Computed values

Within DFT (r2SCAN), BiMgSbSe4 (C2/m) is found to have a calculated minimum direct band gap of 1.362 eV.